Within HSE06, In incorporated on the Mg sublattice in orthorhombic AgBaMg (#62) (1 of 8 replaced) is found to have a DOS within ~0.4 eV of EF of 0.578 states/eV per atom.

Within r2SCAN+rVV10, a neutral missing Zn atom in cubic CoGeNiZn (#216) (32 atoms per supercell) is found to have a DOS within ~0.4 eV of EF of 0.345 states/eV per atom, a spin polarisation near the Fermi level of 6.62 % and a largest local magnetic moment (spin contribution) of 1.211 μB.

A neutral missing Pt atom (next to 6 Pt and 6 Rh) in tetragonal Pt5Rh3 (#139) (32 atoms per supercell) was studied in N12, where its DOS within ~0.4 eV of EF equals 1.612 states/eV per atom.

Al incorporated on the Co sublattice (site 2 of 3) in tetragonal Co5Fe7Ni2 (#123) (20% Al-doped) was studied in r2SCAN+rVV10, where its DOS within ~0.4 eV of EF equals 0.732 states/eV per atom, its spin polarisation near the Fermi level equals -61.00 %, its cell spin magnetic moment equals 29.17 μB and its largest local magnetic moment (spin contribution) equals 3.208 μB.